crystal, space group, case, method, result
Ta4N3, I4/mmm, "Be_i, vacancy-ordered rock-salt structure", r2SCAN, "Be Bader charge 0.55 e; Be site moment, m(Be) 0 μB; relaxation volume 6.3 Å³; closest Be-Ta contact 2.19 angstrom"
β-Ga2O3, C2/m, "Be on Ga's site next to interstitial H, charge 0, on the Ga site with 4 O at 1.84 to 1.87 Å, atom: Be with 4 O at 1.60 to 1.94 Å, part of the defect", r2SCAN, Be Bader charge q (ground state) 1.74 e
wurtzite GaN, -, "Be_Ga–S_N pair, charge 0, atom: Be with 3 N at 1.75 to 1.76 Å and 1 S at 2.14 Å, part of the defect", r2SCAN, Be Bader charge q (ground state) 1.70 e